Calculated properties

| Formula | Space group | Method | Remark | Energy of mixing from Ga2Se2Te and Ga2S2Te in the I41md structure [meV/atom] |
|---|---|---|---|---|
| Ga2SeSTe | Cc | WC | doubtful: it includes the strain energy of another functional's geometry | -0.382 |